HISS predicts that a regular Si-Si bond with added H and OH near the interface of Si4O5N2 on Si(001) (0.1 Å into the amorphous Si4O5N2 from interface 2) (remark: one site in one model; one charge is only metastable; a lower structure may be missing; its depth differs with its charge; the same calculation in HSE06 missed its lab check) has a Fermi energy relative to the Si VBM at which charge states +2 and 0 are equally stable of -0.27 eV and a Fermi energy relative to the Si VBM at which charge states +1 and 0 are equally stable of -0.69 eV.
r²SCAN predicts that an O vacancy near the interface of SiO2 on Si(110) (2.6 Å into the amorphous SiO2 from interface 2, at a site bonded to 2 Si) (remark: one site in one model; one charge is only metastable; its rebonding leaves an atom further out short of a bond; the same calculation in HSE06 missed its lab check) has a Fermi energy relative to the Si VBM at which charge states +2 and 0 are equally stable of -0.58 eV.
TASK predicts that H interstitial close to the Si(001)/Al₂O₃ interface (0.1 Å into the Si from interface 1, the upper (001) face of Si against Al2O3, bonded to 1 O at charge +1, bonded to 1 Si at charge -1) (remark: one site in one model; the same calculation in HSE06 missed its lab check) has a Fermi energy relative to the Si VBM at which charge states +1 and 0 are equally stable of 0.23 eV and a Fermi energy relative to the Si VBM at which charge states 0 and -1 are equally stable of 0.45 eV.
TASK predicts that an N vacancy with added OH near the Si₃N₄/Si(001) interface (0.1 Å from interface 1 on the Si side) (remark: one site in one model; one charge is only metastable; the passivant doesn't stay bonded at the defect; the same calculation in HSE06 missed its lab check) has a Fermi energy relative to the Si VBM at which charge states +2 and 0 are equally stable of -0.64 eV, a Fermi energy relative to the Si VBM at which charge states +1 and 0 are equally stable of -1.35 eV, a Fermi energy relative to the Si VBM at which charge states 0 and -1 are equally stable of 2.60 eV, a Fermi energy relative to the Si VBM at which charge states 0 and -2 are equally stable of 1.93 eV and a Fermi energy relative to the Si VBM at which charge states -1 and -2 are equally stable of 1.26 eV.
r²SCAN predicts that an O vacancy near an interface of the HfO₂/SiO₂/Si(110) stack (0.1 Å into the amorphous HfO2 from interface 2, the first interface of SiO2 with HfO2, at a site bonded to 2 Hf + 1 Si) (remark: one site in one model; a nearby site is lower; a lower state of another sort isn't counted; a lower structure may be missing; the same calculation in HSE06 missed its lab check) has a Fermi energy relative to the Si VBM at which charge states +2 and +1 are equally stable of 0.02 eV.
TASK predicts that a dangling bond on a Si atom back-bonded to three Si atoms, with S added, near the interface between HfO₂ and Si(001) (depth 0.6 Å in the Si, upper (001) face against HfO₂, interface 1) (remark: one site in one model; one charge is only metastable; a lower structure may be missing; the passivant also bonds to other atoms; the defect moves or rebonds away from this site; a nearby site is lower; a lower state of another sort isn't counted; its depth differs with its charge; the same calculation in HSE06 missed its lab check) has a Fermi energy relative to the Si VBM at which charge states 0 and -1 are equally stable of 1.04 eV.
HISS predicts that V_O near the Si₂N₂O/Si(001) interface (site in the amorphous Si₂N₂O film, 1.8 Å off interface 2, CN = 2 (Si)) (remark: one site in one model; one charge is only metastable; the defect moves or rebonds away from this site; its rebonding leaves an atom further out short of a bond; the same calculation in HSE06 missed its lab check) has a Fermi energy relative to the Si VBM at which charge states +2 and +1 are equally stable of -0.62 eV.
r²SCAN predicts that interstitial O near the interface of Hf0.5Zr0.5O2/SiO2 on Si(001) (0.9 Å into the amorphous SiO2 from interface 1, the upper (001) face of Si against SiO2, bonded to 2 Si at charge +1, bonded to 2 Si at charge -2) (remark: one site in one model; a metastable level in HSE06; its rebonding leaves an atom further out short of a bond; the defect moves or rebonds away from this site; not converged with the cell's size; the same calculation in HSE06 missed its lab check) has a Fermi energy relative to the Si VBM at which charge states 0 and -1 are equally stable of 0.58 eV.